Simulation summary

r2SCAN+rVV10//rev-vdW-DF2 gives the bond-breaking step CH3CH2I* → CH2CH2I* + hydrogen adatom on ruthenium (0001) with a preadsorbed CH2CHCH2 density of 2.9 nm⁻² (lateral cell area: 1.02 nm²) (remark: not checked against measurements; an adsorbed state may be short-lived) an energy change of the surface reaction, each species adsorbed on its own of 0.14 eV.
r2SCAN+rVV10 gives the reaction S-S + NH3 → S-NH2 + H-S of one molecule with one S-S bond in amorphous GeS2 network (minimum over the sampled bonds of this type) (remark: this method missed its lab check on reaction energies; a learned potential made the glass) a product-state energy with the free molecule plus empty glass as the zero of energy (negative = more stable) of -0.44 eV.
rev-vdW-DF2 predicts that the surface step CHCHCH* + O* → CHCHC* + OH* on the (100) face of rhodium (remark: not checked against measurements) has an energy change of the surface reaction, each species adsorbed on its own of 0.24 eV.
RPBE//rev-vdW-DF2 gives the reaction Cu(vtms)* → Cu* + vtms* on Cu(111) (vtms: vinyltrimethylsilane, SiC5H12) (remark: this method puts whole depositions too far uphill) an energy change of the surface reaction, each species adsorbed on its own of 1.13 eV.
RPBE//rev-vdW-DF2 gives the reaction Ni(CH2CHCH2)* → Ni* + CH2CHCH2* on Si-terminated NiSi2(111) precovered with 7.8 Si per nm² (1.15 nm² cell) (remark: this method puts whole depositions too far uphill; the surface itself rearranges) an energy change of the surface reaction, each species adsorbed on its own of -0.32 eV.
rev-vdW-DF2 on r2SCAN+rVV10 geometries predicts that the reaction Si-O + HBr → Si-Br + H-O of one molecule with one Si-O bond in Si30C10O55H30 model of organosilicate glass (SiCOH) with a methyl-to-silicon ratio of 1:3 (minimum over the sampled bonds of this type) (remark: the same calculation in r2SCAN+rVV10 missed its lab check on reaction energies; the glass is a bond-switching model) has a product-state energy with the free molecule plus empty glass as the zero of energy (negative = more stable) of -0.31 eV.
RPBE//r2SCAN+rVV10 gives the ligand transfer F* + SiCl2(CH3)2 → Cl* + SiFCl(CH3)2, which hands Cl to a top Ga atom (originally bonded to 3 N and 3 F) on GaN(0001) with 3 F per 4 outermost Ga atoms (A = 1.40 nm² per surface cell) (remark: not checked against measurements; the polar slab has an unscreened field) a reaction energy from the separated reactants to the separated products, in the surface's lowest form found of -0.72 eV.
HSE06-D3(BJ)//r2SCAN+rVV10 predicts that the etch step (*Ge)GeCl3 → *GeCl + GeCl2(g) (GeCl2 leaving) on Ge(111) with a monolayer of H (one on each outermost Ge atom) (1.25 nm² slab model) (remark: not checked against measurements) has a ΔE (adsorbed products, before desorption) of 0.60 eV.